* reaction N(CH₃)₂* → CH₃N* + CH₃* on Al-terminated D0₂₃-ZrAl₃(110): harmonic transition-state theory on optB88-vdW//rev-vdW-DF2 (remark: the same calculation in rev-vdW-DF2 missed its lab check on barriers) log10 of the forward rate coefficient in s⁻¹ at 200 °C -6.7, log10 of the forward rate coefficient in s⁻¹ at 300 °C -3.0, log10 of the forward rate coefficient in s⁻¹ at 400 °C -0.4, log10(k_rev/s⁻¹) at 300 °C, per site at unit coverages -7.0
* decomposition of surface-bound MoO₂Cl₂ to surface-bound MoO₂Cl and Cl on Mo(321) with 12.6 coadsorbed NH per nm², surface cell area 1.11 nm²: harmonic transition-state theory on r²SCAN+rVV10//rev-vdW-DF2 (remark: the same calculation in rev-vdW-DF2 missed its lab check on clean surfaces' barriers; a bond is so stretched that an adsorbate may be little more than its pieces; it may split as it lands; the saddle has no imaginary mode on a rigid slab; may be too fast, as any rise to the separated fragments isn't counted) log10 of the forward rate coefficient in s⁻¹ at 200 °C 11.3, log10 of the forward rate coefficient in s⁻¹ at 300 °C 11.5, log10 of the forward rate coefficient in s⁻¹ at 400 °C 11.6